Ga2Mg2Ca (space group C2/m) by r2SCAN -> quadrupole coupling size (Mg) 5.68 MHz, highest NQR line (Mg) 1.69 MHz, field gradient Vzz (Ga) 3.31 ×10²¹ V/m², field gradient's asymmetry (Ga) 0.70, quadrupole coupling size (Ga) 13.7 MHz, highest NQR line (Ga) 7.39 MHz
Na3Cd2HfO6 (space group C2/m) by HSE06 -> calculated band gap 0.22 eV
CdRb4F6 (space group R-3c) by r2SCAN -> distance to the next valence band 0.00 eV
Na2CrCl4 (space group P21/c) by r2SCAN+U shifted to the HSE06 gap -> refractive index at long wavelengths 1.67, electronic permittivity 2.78, refractive index at 589 nm 1.69, birefringence at long wavelengths 0.045, birefringence at 589 nm 0.048, Abbe number 40
WSb3P6O24 (space group R3) by r2SCAN+U shifted to the HSE06 gap -> refractive index at long wavelengths 1.88, electronic permittivity 3.54, refractive index at 589 nm 1.72, birefringence at long wavelengths 0.018, birefringence at 589 nm 0.045, onset of direct absorption at 1 per μm 1.63 eV
Y6Zn23P (space group Fm-3m) by r2SCAN -> electrons per atom (filled shells, Y 4d) 2.9, band centre from the Fermi level (filled shells, Y 4d) -2.24 eV, electrons per atom (filled shells, Zn 3d) 10, band centre from the Fermi level (filled shells, Zn 3d) -7.61 eV, electrons per atom (filled shells, P 3p) 3.9, band centre from the Fermi level (filled shells, P 3p) -3.06 eV
Ag3TeS (space group P-1) by HSE06 -> calculated band gap 0.00 eV
Sr3GeO (space group Imma) by r2SCAN + spin-orbit coupling -> r2SCAN gap with the coupling 0.39 eV